Al-N bond breaking by OH⁻(aq) in AlN modeled as an AlCl2(H2O)-NH2 cluster, hydrolysis in 1 M etchant with 3 extra explicit solvent waters by ωB97M-V/C-PCM//B3LYP-D4 (remark: this method missed its lab check; includes the metal's uptake of water; the metal may hold too few waters) → free energy of the pre-reaction complex with respect to the isolated reactants at 25 °C -73.9 kJ mol⁻¹, Gibbs energy of activation Δ‡G from separated reactants (aluminum–nitrogen bond cleavage, T = 25 °C) -44.7 kJ mol⁻¹, relative Gibbs energy of the post-reaction complex (25 °C, separated reactants as zero) -80.8 kJ mol⁻¹
Ge–Ge bond-breaking reaction of NH4⁺/HF2⁻ with Ge(OH)3-GeH3, a cluster model for germanium, in water, 3 extra explicit H2O, [preassociated etchant] = 1 M, associative mechanism by ωB97M-V/SMD//B3LYP-D4 (remark: this method missed its lab check) → free energy of the pre-reaction complex with respect to the isolated reactants at 25 °C 31.9 kJ mol⁻¹, activation free energy ΔG‡ from the isolated reactants to TS1 at 25 °C (H transfer with formation of the Ge-F bond) 50.7 kJ mol⁻¹, ΔG(INT1, adduct) at 25 °C relative to separated reactants 32.7 kJ mol⁻¹, relative Gibbs energy of TS2 (Ge-Ge cleavage, 25 °C, separated reactants = 0) 146.3 kJ mol⁻¹, relative Gibbs energy ΔG of INT2 (bond cleaved, incoming group bound to the central atom, 25 °C, separated reactants as zero) 140.4 kJ mol⁻¹, ΔG(separated reactants → H-transfer TS3) at 25 °C 148.1 kJ mol⁻¹
Si–O scission in Si(OH)3-OH by H3PO4(aq), 1 further explicit water, etchant at 1 mol/L, associative path by DLPNO-CCSD(T)/CBS//B3LYP-D4 plus ωB97M-V/SMD solvation (remark: this method missed its lab check) → free energy of the pre-reaction complex with respect to the isolated reactants at 25 °C 12.0 kJ mol⁻¹, ΔG(INT1, adduct) at 25 °C relative to separated reactants 59.6 kJ mol⁻¹, relative Gibbs energy of TS2 (hydrogen transfer, 25 °C, separated reactants as zero) 61.5 kJ mol⁻¹, Gibbs free energy of the second intermediate (adduct) relative to the separated reactants at 25 °C 35.8 kJ mol⁻¹, ΔG‡ for Si-O bond cleavage via TS3 measured from the separated reactants at 25 °C 36.8 kJ mol⁻¹, relative Gibbs energy of the post-reaction complex (25 °C, separated reactants as zero) 10.4 kJ mol⁻¹
Si–Si oxidation reaction between the HO2⁻ anion and the SiH2(SiH3)–SiH3 molecular cluster model of silicon in water, without extra explicit H₂O, c(etchant) = 1 mol/L, stepwise oxidation route by DLPNO-CCSD(T)/CBS//B3LYP-D4 plus ωB97M-V/SMD solvation (remark: this method missed its lab check; with so few waters the separated reactants lie too high, so the etchant seems too reactive) → free energy of the pre-reaction complex with respect to the isolated reactants at 25 °C 23.8 kJ mol⁻¹, Gibbs energy at 25 °C of intermediate 1 (bond not yet cleaved) with respect to the infinitely separated reactants -6.3 kJ mol⁻¹, free energy of the second transition state with respect to the isolated reactants, Si–O bond making and Si–O bond breaking, 25 °C 25.0 kJ mol⁻¹, Gibbs free energy of the second intermediate (adduct) relative to the separated reactants at 25 °C -4.0 kJ mol⁻¹, Gibbs energy of the third transition state relative to the separated reactants (Si-O forms, Si-Si breaks and O-O breaks, 25 °C) 14.9 kJ/mol, relative Gibbs energy of the post-reaction complex (25 °C, separated reactants as zero) -516.0 kJ mol⁻¹
the aqueous cleavage of the Si-N bond of Si(OSiH3)3-NHSiH3 (a cluster model of silicon oxynitride) by two HF, 3 further explicit waters, etchant at 1 mol/L, its parts already together, associative path by ωB97M-V/C-PCM//B3LYP-D4 (remark: this method missed its lab check) → free energy of the pre-reaction complex with respect to the isolated reactants at 25 °C 38.3 kJ mol⁻¹, activation free energy from the separated reactants to the first transition state (Si–F bond formation) at 25 °C 52.8 kJ mol⁻¹, ΔG of the adduct intermediate with respect to the separate reactants at 25 °C 8.5 kJ mol⁻¹, ΔG of TS2 vs. separated reactants (Si–N cleavage, 25 °C) 23.6 kJ mol⁻¹, relative Gibbs energy of the post-reaction complex (25 °C, separated reactants as zero) -37.0 kJ mol⁻¹
aqueous cleavage of the Ga-O bond of Ga(OH)2(H2O)-OZn(OH)(H2O)2 (a cluster model of an oxide of In, Ga, Zn or Sn, such as IGZO or ITO) by HF with H3O⁺, pathway with the new ligand coordinating to the metal first, 3 additional explicit waters, preformed etchant complex at 1 mol/L by ωB97M-V/C-PCM//B3LYP-D4 (remark: this method missed its lab check; includes the metal's uptake of water; the metal may hold too few waters; forms with a further bridge, which can be much lower, were left out) → free energy of the pre-reaction complex with respect to the isolated reactants at 25 °C -96.9 kJ mol⁻¹, activation free energy from the separated reactants to the first transition state (Ga–F bond formation) at 25 °C -74.1 kJ mol⁻¹, ΔG_TS2 (Ga-O breaking + 2 H transfers, T = 25 °C, relative to the free reactants) -69.7 kJ mol⁻¹
Al-O bond breaking by HF2⁻(aq) in Al2O3 modeled as an AlF2(H2O)-OAl(OH)2(H2O) cluster, explicit solvation by 3 further H2O, 1 mol dm⁻³ etchant, mechanism in which the metal first coordinates the new ligand by PBE0-D3(BJ)/SMD//B3LYP-D4 (remark: this method missed its lab check; includes the metal's uptake of water; the metal may hold too few waters; forms with a further bridge, which can be much lower, were left out) → free energy of the pre-reaction complex with respect to the isolated reactants at 25 °C -27.1 kJ mol⁻¹, free energy of activation from the separated reactants to the first transition state at 25 °C (Al–F bond formation with 2 hydrogen transfers) 4.6 kJ mol⁻¹
aqueous Sn-O scission with H3PO4 as the etching species (Sn(OH)2F-OSn(OH)3 cluster for SnO2), explicit solvation by 3 further H2O, 1 mol dm⁻³ etchant, mechanism in which the metal first coordinates the new ligand by r2SCAN-D4/SMD//B3LYP-D4 (remark: this method missed its lab check; includes the metal's uptake of water; the metal may hold too few waters; forms with a further bridge, which can be much lower, were left out) → free energy of the pre-reaction complex with respect to the isolated reactants at 25 °C -108.7 kJ mol⁻¹, activation free energy ΔG‡ from the isolated reactants to TS1 at 25 °C (H transfer with formation of the Sn-O bond) -99.6 kJ mol⁻¹, relative Gibbs energy ΔG of the intermediate (bond uncleaved, incoming non-water group bound to the metal, 25 °C, separated reactants as zero) -148.9 kJ mol⁻¹, relative Gibbs energy of the post-reaction complex (25 °C, separated reactants as zero) -119.9 kJ mol⁻¹